Calculated properties

Task: estimate the vdW-DF2 result for HfZrN2 (No. 187) (starting from the P3m1 structure) (remark: doubtful: it includes the strain energy of another functional's geometry).
Answer: structural energy difference relative to the P-6m2 form -0.05 meV per atom

Task: estimate the HSE12s result for tantalum disulfide (No. 205) (remark: doubtful: it includes the strain energy of another functional's geometry).
Answer: structural energy difference relative to the P-6m2 form 505.4 meV per atom

Task: estimate the LDA result for Mn2MoN (No. 166) (remark: not the ground state; doubtful: it includes the strain energy of another functional's geometry).
Answer: structural energy difference relative to the P-6m2 form 121.6 meV per atom

Task: estimate the TM result for ScAuGa (No. 44) (remark: doubtful: it includes the strain energy of another functional's geometry).
Answer: structural energy difference relative to the P-6m2 form -12.08 meV per atom